Calculated properties

1. 1T-PtSe2 [P-3m1, trigonal], +1.5% biaxial strain in the (0001) plane: PBE+D3(BJ) N(E) within ~0.2 eV of EF 0.246 states/eV per atom, strain energy Es 5.265 meV per atom, average in-plane stress (σxx + σyy)/2 (tensile > 0) 2.837 GPa
2. calcite-type FeCO3, -1% biaxial strain in the (11-20) plane: SevenNet-0 (machine-learned potential) strain energy Es 0.900 meV per atom, average in-plane stress (σxx + σyy)/2 (tensile > 0) -1.449 GPa